DFT results

## ZrHf3S4Se4 (P3m1, #156)
rev-vdW-DF2 results
enthalpy of formation: -1.5 eV atom⁻¹

## Sc5InN6 (Cmmm)
r²SCAN results
enthalpy of formation: -1.8 eV atom⁻¹